Simulation summary

PET-MAD-S 1.6 (machine-learned potential) gives Nb8AlGaGe2 (space group P422) a c44 of 115.2 GPa, a highest Gamma-point phonon wavenumber of the calculated cell of 405.1 cm^-1, a VRH Poisson's ratio of 0.241, an aggregate compressional wave velocity V_P of 6.081 km/s, a transverse elastic wave velocity in the polycrystal of 3.553 km/s and a Debye temperature from elastic wave velocities of 455.4 K.

rVV10 gives Ge3Sc2Se2Te4 (space group R3m, no. 160) a wavenumber of the lowest-lying optical phonon at the Brillouin zone centre (negative if imaginary) of 24.94 cm^-1.

PBEsol predicts that AgZn3InS5 (space group P1) (at 3 GPa) (remark: without LO-TO splitting) has a highest optical phonon frequency at Γ of 362 cm^-1.

HSE06 gives Ta10VMo (space group C2/m) a computed band gap of 0.00 eV.